First-principles data

crystal & system & functional & remark & initial-state chemical shift of the O 1s binding energy from its mean in the defect-free film [eV] & ΔE$_B$(O 1s, initial state) with respect to the same site in the defect-free cell [eV] \\
\hline
a-In–Ga–Zn–O with cation ratio In:Ga:Zn = 2:1:3 & O atom (bonded to 1 In, 1 Ga and 2 Zn; 2.35 Å from the defect) at an O vacancy holding one H (charge -1; as H on metal; the missing O was bonded to 3 In and 1 Zn; nearest metals In at 2.0 Å, In at 2.1 Å, Zn at 2.4 Å, Zn at 3.2 Å and Zn at 3.2 Å) & r2SCAN & not checked against measurements; a learned potential made the glass; it may ionize in a larger cell; metals trap two of the electrons, and in HSE06 such forms are almost never as stable as charge +1; includes a lasting rearrangement of the glass; without the cell's charged background, about 0.2 eV higher per unit of positive charge; with the core hole its sign may differ & 0.45 & 0.64 \\
amorphous In-Ga-Zn oxide (In:Ga:Zn = 1:1:2) & O atom (bonded to 1 Ga and 2 Zn; 3.06 Å from the defect) at an O vacancy (charge +2; the missing O was bonded to 1 Ga and 3 Zn; nearest metals Zn at 2.2 Å, Zn at 2.3 Å, Zn at 2.3 Å, Ga at 2.7 Å and Zn at 3.2 Å) & r2SCAN & not checked against measurements; a learned potential made the glass; without the cell's charged background, about 0.2 eV higher per unit of positive charge; with the core hole its sign may differ & 0.00 & 0.46 \\
amorphous In-Ga mixed oxide with a molar In-to-Ga ratio of 2:1 & O atom (bonded to 4 In; 2.66 Å from the defect) at interstitial H (charge -1; as a hydroxyl; nearest metals In at 2.5 Å, In at 2.7 Å, In at 2.7 Å, In at 2.7 Å and In at 2.8 Å) & r2SCAN & not checked against measurements; a learned potential made the glass; metals trap two of the electrons, and in HSE06 such forms are almost never as stable as charge +1; includes a lasting rearrangement of the glass; without the cell's charged background, about 0.2 eV higher per unit of positive charge; with the core hole its sign may differ & 0.32 & 0.10 \\
amorphous In-Zn oxide (In:Zn = 2:1) & O atom (bonded to 3 In; 3.92 Å from the defect) at interstitial H (charge +1; as a hydroxyl; nearest metals In at 2.6 Å, In at 2.6 Å, In at 2.9 Å, In at 3.4 Å and In at 3.5 Å) & r2SCAN & not checked against measurements; a learned potential made the glass; without the cell's charged background, about 0.2 eV higher per unit of positive charge; with the core hole its sign may differ & -0.20 & 0.00 \\
amorphous Ga-Zn mixed oxide with a molar Ga-to-Zn ratio of 1:5 & O atom (bonded to 1 Ga and 3 Zn; 3.58 Å from the defect) at an O vacancy with one H 2.4 Å away (charge -1; as H on metal; the missing O was bonded to 4 Zn; the metals nearest to the vacant site are Zn at 1.6 Å, Zn at 1.6 Å, Zn at 1.8 Å, Zn at 2.3 Å and Zn at 3.2 Å) & r2SCAN & not checked against measurements; a learned potential made the glass; the structure isn't a minimum in HSE06; it may ionize in a larger cell; metals trap two of the electrons, and in HSE06 such forms are almost never as stable as charge +1; without the cell's charged background, about 0.2 eV higher per unit of positive charge; with the core hole its sign may differ & 0.06 & -0.12 \\
a-InGaZnO$_4$ & O atom (bonded to 1 In, 1 Ga and 1 Zn; 3.93 Å from the defect) at an O vacancy holding one H (charge -1; as H on metal; the missing O was bonded to 3 In and 1 Zn; nearest metals In at 2.1 Å, In at 2.1 Å, In at 2.4 Å, Zn at 2.4 Å and Zn at 3.0 Å) & r2SCAN & not checked against measurements; a learned potential made the glass; it may ionize in a larger cell; metals trap two of the electrons, and in HSE06 such forms are almost never as stable as charge +1; without the cell's charged background, about 0.2 eV higher per unit of positive charge; with the core hole its sign may differ & 0.22 & 0.01 \\
amorphous In-Ga mixed oxide with a molar In-to-Ga ratio of 1:5 & O atom (bonded to 3 Ga; 3.29 Å from the defect) at an O vacancy holding one H (charge -1; as H on metal; the missing O was bonded to 3 Ga; nearest metals Ga at 1.8 Å, Ga at 1.8 Å, Ga at 2.0 Å, Ga at 3.3 Å and Ga at 3.6 Å) & r2SCAN & not checked against measurements; a learned potential made the glass; metals trap two of the electrons, and in HSE06 such forms are almost never as stable as charge +1; without the cell's charged background, about 0.2 eV higher per unit of positive charge; with the core hole its sign may differ & -0.21 & -0.29 \\
a-Ga$_2$O$_3$ & O atom (bonded to 3 Ga; 2.69 Å from the defect) at interstitial H (charge -1; as H on metal; nearest metals Ga at 1.5 Å, Ga at 2.5 Å, Ga at 2.8 Å, Ga at 3.2 Å and Ga at 3.4 Å) & r2SCAN & not checked against measurements; a learned potential made the glass; usually not the lowest form at this charge; without the cell's charged background, about 0.2 eV higher per unit of positive charge; with the core hole its sign may differ & -0.10 & -0.23 \\
amorphous In-Ga mixed oxide with a molar In-to-Ga ratio of 1:1 & O atom (bonded to 3 In and 1 Ga; 3.95 Å from the defect) at an O vacancy holding one H (charge +1; as H on metal; the missing O was bonded to 2 In and 2 Ga; nearest metals Ga at 2.1 Å, In at 2.2 Å, Ga at 2.4 Å, In at 2.9 Å and In at 3.4 Å) & r2SCAN & not checked against measurements; a learned potential made the glass; the structure isn't a minimum in HSE06; without the cell's charged background, about 0.2 eV higher per unit of positive charge; with the core hole its sign may differ & 0.41 & 0.54 \\
a-In–Ga–Zn–O with cation ratio In:Ga:Zn = 3:2:1 & O atom (bonded to 2 In and 1 Ga; 3.14 Å from the defect) at an O vacancy with one H 2.8 Å away (charge -1; as H on metal; the missing O was bonded to 4 In; the metals nearest to the vacant site are In at 1.7 Å, In at 2.0 Å, In at 2.2 Å, In at 2.4 Å and Ga at 3.4 Å) & r2SCAN & not checked against measurements; a learned potential made the glass; it may ionize in a larger cell; metals trap two of the electrons, and in HSE06 such forms are almost never as stable as charge +1; without the cell's charged background, about 0.2 eV higher per unit of positive charge; with the core hole its sign may differ & -0.60 & -0.06 \\
amorphous In-Ga-Zn oxide (In:Ga:Zn = 5:1:6) & O atom (bonded to 4 In; 3.43 Å from the defect) at interstitial H (charge -1; as a hydroxyl; nearest metals In at 2.7 Å, Zn at 2.7 Å, Ga at 2.8 Å, Zn at 2.8 Å and Zn at 3.3 Å) & r2SCAN & not checked against measurements; a learned potential made the glass; it may ionize in a larger cell; metals trap two of the electrons, and in HSE06 such forms are almost never as stable as charge +1; without the cell's charged background, about 0.2 eV higher per unit of positive charge; with the core hole its sign may differ & -0.23 & -0.02 \\
amorphous In-Ga mixed oxide with a molar In-to-Ga ratio of 1:2 & O atom (bonded to 1 In and 2 Ga; 3.09 Å from the defect) at an O vacancy with two H 3.5 and 4.1 Å away (charge 0; as two H on metals; the missing O was bonded to 1 In and 2 Ga; the metals nearest to the vacant site are Ga at 2.0 Å, In at 2.0 Å, Ga at 2.3 Å, In at 3.0 Å and In at 3.5 Å) & r2SCAN & not checked against measurements; a learned potential made the glass; with the core hole its sign may differ & 0.02 & -0.15 \\
amorphous Ga-Zn mixed oxide with a molar Ga-to-Zn ratio of 1:2 & O atom (bonded to 2 Ga and 2 Zn; 2.99 Å from the defect) at an O vacancy (charge 0; the missing O was bonded to 3 Ga; nearest metals Ga at 1.4 Å, Ga at 1.7 Å, Ga at 2.4 Å, Zn at 3.4 Å and Zn at 3.7 Å) & r2SCAN & not checked against measurements; a learned potential made the glass; includes a lasting rearrangement of the glass; with the core hole its sign may differ & 0.28 & -0.07 \\
a-In$_2$O$_3$ & O atom (bonded to 4 In; 3.23 Å from the defect) at interstitial H (charge +1; as a hydroxyl; nearest metals In at 2.5 Å, In at 2.6 Å, In at 2.7 Å, In at 2.8 Å and In at 3.0 Å) & r2SCAN & not checked against measurements; a learned potential made the glass; without the cell's charged background, about 0.2 eV higher per unit of positive charge; with the core hole its sign may differ & -0.20 & 0.07 \\
amorphous In-Zn mixed oxide with a molar In-to-Zn ratio of 1:1 & O atom (bonded to 3 In and 1 Zn; 3.64 Å from the defect) at an O vacancy with one H 4.2 Å away (charge +1; as H on metal; the missing O was bonded to 3 In and 1 Zn; the metals nearest to the vacant site are In at 2.0 Å, In at 2.3 Å, In at 2.5 Å, Zn at 2.6 Å and Zn at 2.6 Å) & r2SCAN & not checked against measurements; a learned potential made the glass; without the cell's charged background, about 0.2 eV higher per unit of positive charge; with the core hole its sign may differ & 0.04 & 0.08 \\
amorphous Ga-Zn oxide (Ga:Zn = 2:1) & O atom (bonded to 1 Ga and 2 Zn; 3.89 Å from the defect) at an O vacancy with two H 3.4 and 5.8 Å away (charge +2; as one H on metal and a hydroxyl; the missing O was bonded to 2 Ga and 1 Zn; the metals nearest to the vacant site are Ga at 1.7 Å, Ga at 2.0 Å, Zn at 2.2 Å, Ga at 3.3 Å and Zn at 3.4 Å) & r2SCAN & not checked against measurements; a learned potential made the glass; includes a lasting rearrangement of the glass; without the cell's charged background, about 0.2 eV higher per unit of positive charge; with the core hole its sign may differ & -0.16 & 0.35 \\